Calculated properties

Within r²SCAN with HSE06 band edges, an Y vacancy (VY) in orthorhombic Y$_{3}$AlO$_{6}$ in No. 36 (Wyckoff position 8b at (0.19, 0.39, 0.04), most favourable chemical potential limit for the defect) is found to have a formation energy with Fermi level in mid gap of 1.48 eV.
Within r²SCAN, Al as a dilute alloying solute in cubic Nb$_{4}$Ni$_{2}$N in No. 227 (remark: it replaces Ni; with a chemical potential of -0.68 eV for the replaced atom) is found to have a heat of solution from its element of -1.18 eV.